Calculated properties

B4P2AsSb [Pmm2, #25] by DD-r2SCANH -> theoretical band-gap energy 1.3 eV